HSE06 on r2SCAN geometries predicts that an O atom (bonded to 3 In and 1 Ga; to 2 In and 1 Ga without the defect; 3.90 Å from the defect) at an O vacancy (charge +2; the missing O was bonded to 3 In and 1 Ga; nearest metals In at 1.9 Å, In at 2.2 Å, Ga at 2.4 Å, In at 2.6 Å and In at 3.3 Å) in non-crystalline In-Ga oxide of metal composition In:Ga = 3:1 (remark: such values missed their lab check; a learned potential made the glass) has a quadrupole coupling C_Q of ¹⁷O of -2.94 MHz.
r2SCAN+rVV10 predicts that Li+P co-substituted AlN in the zinc blende structure (cation site fractions: Li 16.7%, P 16.7%) (fully relaxed, single Al32Li8P8N48 SQS) has an effective coordination number of N of 3.3 and a mean bond length of N of 1.814 Å.
r2SCAN meta-GGA gives the point defect Pb_C in 3C-carborundum [No. 216] (net charge: +3, number of unpaired electrons: 3) an on-site force constant of Pb (in any direction) of 17.5 eV/Å².
binary-encounter-Bethe (BEB) theory on G0W0 levels//ωB97X-D3(BJ) gives gaseous RuCp2 (name: bis(cyclopentadienyl)ruthenium) (remark: not checked against measurements) a total electron-impact ionization cross section at 8 eV of 0.285 Å², a total electron-impact ionization cross section at 10 eV of 1.86 Å², a total electron-impact ionization cross section at 12 eV of 3.99 Å², a total electron-impact ionization cross section at 15 eV of 7.86 Å², a total electron-impact ionization cross section at 20 eV of 14.5 Å² and a total electron-impact ionization cross section at 30 eV of 23.9 Å².
ωB97M-V//r2SCAN+rVV10 predicts that the reaction SiH2Cl2(g) + H* → SiH2Cl* + HCl(g) (exchange with a surface group; the molecule's Si atom gives one of its own H atoms to the leaving group, and takes the surface's) at a surface Sn atom next to Ge on H-covered Ge(001)-2×1 (2.56 nm² cell) (remark: not checked against measurements) has an adsorption energy before reaction (negative if bound) of -0.35 eV, a reaction energy (from the separated reactants to the separated products) of 0.51 eV, a reaction energy (from the separated reactants to the adsorbed products, before desorption) of 0.21 eV and a desorption energy of the gaseous product of 0.30 eV.
r2SCAN+rVV10 gives RuCp2 adsorbed on bare anatase TiO2(001) (coverage 0.78 per nm², intact) (remark: the real surface's reconstruction is left out; the surface is metastable, as it has a lower form; a bond of the surface opens) a shortest bond from adsorbate C to surface Ti of 2.47 Å, a largest change in C-C bond length on adsorption of 0.030 Å and a largest change in Ru-C bond length on adsorption of -0.028 Å.
r2SCAN + Kubo-Greenwood on PBEsol geometries gives tantalum atoms randomly occupying tungsten lattice sites in tungsten monocarbide [No. 187] (6% of W sites, equivalent to 2.9 per 100 total lattice sites, no thermal vibrations, isotropic average) (remark: the extrapolation to zero broadening is over 20% unsure; may be somewhat high, as the method gives the perfect crystal a resistivity too) a residual resistivity of 7.9 μΩ cm and a residual resistivity per defect concentration of 2.7 μΩ cm per % of sites.
RPBE on r2SCAN geometries gives vacancy-assisted Sb migration in aluminium [No. 225] (replacing aluminum, with an aluminum-site vacancy as its partner) (remark: not checked against measurements) a migration barrier (in all three dimensions) of 0.63 eV, a top of the highest hop in which the guest moves (above the lowest guest-vacancy pair) of 0.34 eV and a solute-vacancy binding energy (positive if they attract) of 0.32 eV.